Task: estimate the r2SCAN+rVV10 result for C12H8Cl2CuN4 in P21/c.
Answer: absolute value of the nuclear quadrupole coupling constant of chlorine 22.5 MHz and position of the highest-frequency peak in the chlorine NQR spectrum 11.6 MHz

Task: estimate the r2SCAN result for Hf2ZrAu4Sn4 in I-42m.
Answer: conduction-band effective mass parallel to the ab plane 1.0 m_e and c-axis electron effective mass 0.34 m_e

Q: What does r2SCAN give for orthorhombic Sc6RhGa5 in Cmmm?
A: The (ρλ)_max (worst transport axis) is 39.7 ×10⁻¹⁶ Ω m².

Q: What does r2SCAN give for tetragonal FePd3Pt4 in I4/mmm?
A: The ΔE_f is -0.2 eV per atom.